Computed values

Within HSE06, NiIrCoTa [Pmmm] is found to have a near-Fermi-level density of states (DOS, window half-width ≈ 0.2 eV) of 0.225 states/eV per atom, a DOS spin polarization near EF of 26.29 % and a highest spin magnetic moment among all atomic sites of 1.516 Bohr magnetons.
YAgRb2F6 [Fm-3m] was studied in DD-r²SCANH, where its calculated energy band gap equals 7.67 eV.
Be2Cd3STe4 [Cm] (strained +4.5% in shear between [010] and [100]) was studied in LDA, where its calculated smallest direct gap equals 0.976 eV.
CaH2Te2 [P-3m1] was studied in HSE06, where its calculated smallest direct gap equals 3.229 eV.
Hg2Zn5O7 [I-4m2] was studied in HSE12s+SOC, where its average electron effective mass equals 0.23 m₀.
Pt3Pd3Ge8 [P2/m] (P2/m configuration, 100% heteroatomic pairs) was studied in PET-OMat-S (machine-learned potential), where its V/N equals 18.2 Å^3/atom.
Within r2SCAN, scandium oxide [C2/m] (strained +1.2% in shear between [001] and [010]) is found to have a hole effective mass (harmonic mean over directions) of 2.475 m₀, a strain energy of 0.383 meV atom⁻¹ and a shear stress of 0.839 GPa.
InPt4 [Imma] was studied in HSE06, where its V/N equals 16.2 Å^3/atom.
V3ZrS5Te3 [P3m1] (in the ZrMo3S5Te3 lattice) was studied in r²SCAN+D3(BJ), where its net magnetization equals 0.31 μB/atom.
Within PBEsol, Hf3Ta2SbN6 [P3m1] is found to have a near-Fermi-level density of states (DOS, window half-width ≈ 0.4 eV) of 0.194 states/eV per atom.
Ru4Pd5 [I4/mmm] was studied in r2SCAN, where its bulk elastic modulus equals 235 GPa.
AlIn3Sb2As2 [P3m1] was studied in LAK, where its V/N equals 32.0 Å^3/atom.